crystal, symmetry, case, theory, mean distance to the closest neighbouring atom [Å], film thickness measured between the outermost atomic centers [Å], shortest interatomic contact [Å]
YScGe2(010), Pmc2_1, 5.6-Å-thick slab, r2SCAN, 2.705, 4.199, 2.608
BaCF(010), C2/m, 10.8-Å-thick slab, HSE06, 2.130, 8.630, 1.248
InGaAl2N4, C2/m, "(010) surface, 6.0 Å film", r2SCAN, 1.933, 4.715, 1.875
Mg3Au2In(101), P4/mmm, 6.3-Å-thick slab, r2SCAN, 2.762, 5.220, 2.685
LaCuO3, Ama2, "(010) surface, 12.7 Å film", HSE06, 1.938, 10.54, 1.790
Fe2PtPdNi2(101), P4/mmm, 10.2-Å-thick slab, r2SCAN, 2.465, 8.913, 2.358
CdHgS2(010), Pmc2_1, 21.5-Å-thick slab, HSE06, 2.520, 19.61, 2.402
TiMnSb(100), P4/nmm, 8.1-Å-thick slab, PBEsol, 2.410, 6.455, 2.310